Pt4RhTa5 (P4/mmm, No. 123), (110) facet, 7.9 Å film
functional: AM05
remark: doubtful: it includes the strain energy of another functional's geometry
surface energy γ: 3.07 J m⁻²

Ru5V4Zr (P4/mmm, No. 123), (110) facet, 6.3 Å film
functional: DFT-PBEsol
surface energy γ: 2.65 J m⁻²

CrRh5 (Cmmm), (010) surface, 22.4 Å film
functional: DFT-PBEsol
surface energy γ: 2.62 J m⁻²

ZnSrOTe (Cmc21, No. 36), (100) facet, 10.6 Å film
functional: r2SCAN+rVV10
remark: doubtful: it includes the strain energy of another functional's geometry
surface energy γ: 0.65 J m⁻²

CuNi8 (I4/mmm, No. 139), (110) facet, 15.6 Å film
functional: MEAM (force field)
surface energy γ: 1.92 J m⁻²

Ga3Mg (Pm-3m, No. 221), (111) facet, 9.5 Å film
functional: DFT-PBEsol
remark: doubtful
surface energy γ: 0.62 J m⁻²

NbK2FrO4 (I-42m, No. 121), (100) facet, 16.2 Å film
functional: DFT (LDA)
remark: doubtful: it includes the strain energy of another functional's geometry
surface energy γ: 0.39 J m⁻²

BaIr2Sn2 (I4/mmm), (100) surface, 4.4 Å film
functional: PET-OMAD-S (machine-learned potential)
surface energy γ: 0.86 J m⁻²